Computed values

Mg<sub>3</sub>BN<sub>3</sub> (space group P6<sub>3</sub>/m, hexagonal), P = 6 GPa; DSH; calculated bandgap energy: 3.88 eV
CdSn4Se5 (space group I4/m); DFT (PBEsol) (remark: without LO-TO splitting); highest Γ-point phonon frequency: 137 1/cm
HfPd2Au (space group I4/mmm); hybrid DFT (HSE06); volume per atom: 16.5 Å3/atom
MgCaCs<sub>2</sub>Sb<sub>2</sub> (space group P-4m2, tetragonal), same cell size and shape as Cs<sub>2</sub>CaMgBi<sub>2</sub>; DFT (r2SCAN); mean NN distance: 3.414 Å; average nearest-neighbor distance at the 4-coordinate Sb site: 3.098 Å
CN (space group Pnnm, orthorhombic), biaxial ε<sub>∥</sub> = -1.5%, (010) plane; hybrid DFT (HSE06); minimum optical phonon frequency ω<sub>min</sub> at the Γ point (imaginary modes negative): 329.6 1/cm
NiCuBa<sub>2</sub>O<sub>4</sub> (space group C2/m, monoclinic), biaxial ε<sub>∥</sub> = -3%, (001) plane; SevenNet-l3i5+D3(BJ) (machine-learned potential); volume per atom: 15.2 Å3/atom
Hf<sub>3</sub>SrBaS<sub>8</sub> (space group Cm, monoclinic); DFT (r2SCAN) (remark: doubtful); effective mass of electrons: 0.71 m_e
In4AsSb3 (space group Pmm2); mBJ; calculated minimum vertical band gap: 0.175 eV
In<sub>6</sub>Ir (space group P4/mmm, tetragonal), biaxial ε<sub>∥</sub> = -3%, (110) plane; r2SCAN+SOC; density of electronic states g(E) within roughly 0.2 eV on either side of the Fermi level: 0.433 states/eV per atom
BiGaK<sub>2</sub>O<sub>4</sub> (space group P2/m, monoclinic); DFT (PBEsol); directionally averaged hole effective mass (harmonic mean): 1.009 m_e; shear modulus (VRH average): 40.96 GPa; aggregate Young's modulus Y (VRH): 106.7 GPa; Hill-averaged Poisson ratio: 0.302; longitudinal wave velocity of the polycrystalline aggregate: 4.935 km/s
AlIn<sub>3</sub>PAs<sub>3</sub> (space group R3m, rhombohedral), uniaxially strained by +3% along [1-100]; DFT (r2SCAN); strain energy: 6.503 meV atom⁻¹; uniaxial stress (tension positive): 2.656 GPa
Ta6NiPt3 (space group Amm2); DFT (PBEsol) (remark: doubtful: it relaxed to a cell whose proportions differ from the given one's by over 8%); incompressibility: 236 GPa